First-principles data

Mg7S5Se2 (R-3m, rhombohedral), -0.8% isotropic strain within the (0001) plane / GGA-PBEsol / electron effective mass: 0.32 m0
C6Al2Cl10N2S4 (P-1, triclinic) / DFT-LDA / electron effective mass: 1.47 m0
SnAt2 (R-3m, rhombohedral) / DFT-LDA / electron effective mass: 0.16 m0
Ca3Al2S5Se (R3, rhombohedral) / AK13 / electron effective mass: 1.02 m0